the Σ3 (112)[1-10] symmetric tilt grain boundary in fcc Rh
functional: RPBE
remark: not checked against measurements
work of separation: 3.35 J/m²

t-HfO₂:Sr (P42/nmc) with 3.12% Sr on the cation sublattice and 1.56% charge-compensating V_O on the O sublattice, lattice-matched to the polar phase's (001) plane under -3% biaxial strain, own minimum-energy orientation, cation disorder from a single Hf₃₁SrO₆₃ SQS
functional: r²SCAN+rVV10
remark: this method missed its lab check; the tetragonal cell is distorted, and is tetragonal only on average
energy relative to the polar Pca21 film: 21.5 meV per formula unit

BaSn₅ (P6/mmm), after r2SCAN structural relaxation
functional: PBEsol
product ρλ of resistivity and mean free path (constant mean free path, along a): 10.1 ×10⁻¹⁶ Ω m²
product ρλ of resistivity and mean free path (constant mean free path, along c): 32.0 ×10⁻¹⁶ Ω m²
product ρλ of resistivity and mean free path (constant mean free path, from the conductivity's mean over directions): 13.0 ×10⁻¹⁶ Ω m²

product complex of the gas-phase protolysis Ni(CH2CHCH2)Cp + HI → NiCpI + CH3CHCH2, spin-zero state
functional: r²SCAN-D4//ωB97X-D3(BJ)
remark: not checked against measurements
enthalpy at 298 K relative to the separated reactants: -125.1 kJ/mol